- tetragonal GeSSeSr (#123): DFT (PBEsol) calculated bandgap 0.57 eV
- tetragonal Bi2Mg4RbSb (#123), lattice fixed to that of CsMg4SbBi2: DFT (LDA) calculated bandgap 0.75 eV